| Compound | Symmetry | Case | Method | Remark | Result |
|---|---|---|---|---|---|
| dimolybdenum nitride | I4_1/amd | random substitution of nitrogen by oxygen, c = 6.2/100 per lattice site, or 19% relative to N sites only | DFT (PBEsol) | the perfect host distorts too; even the perfect host changes shape in PBEsol, so it may not keep this structure | minimum interatomic distance r_min for O-O pairs 2.62 Å; minimum O–N nearest-neighbor distance 2.66 Å; minimum O–Mo nearest-neighbor distance 2.07 Å; minimum interatomic distance r_min for N-N pairs 2.73 Å; minimum N–Mo nearest-neighbor distance 2.01 Å; minimum interatomic distance r_min for Mo-Mo pairs 2.62 Å |
| tungsten | Im-3m | O atoms randomly occupying interstitial sites, 3.0 defects per 100 lattice sites | DFT (PBEsol) | - | minimum interatomic distance r_min for O-O pairs 2.39 Å; minimum O–W nearest-neighbor distance 1.93 Å; minimum interatomic distance r_min for W-W pairs 2.54 Å |